DFT results

crystal, symmetry, case, functional, lowest optical phonon at the zone centre (negative if imaginary) [cm⁻¹]
YCuPdIn intermetallic, "F-43m, No. 216", at the lattice parameters of YPtPdIn, r²SCAN, 66.89